r2SCAN+U predicts that Ag$_{2}$NiF$_{6}$ (P4$_{2}$/mnm) has a density of 5.39 g/cm^3. r2SCAN+rVV10 predicts that Ba2ZrS4 (Pnma) has an a-axis electron effective mass of 0.51 mₑ, a m$_{e}$* along c of 0.66 mₑ and a m$_{e}$*[010] of 0.71 mₑ.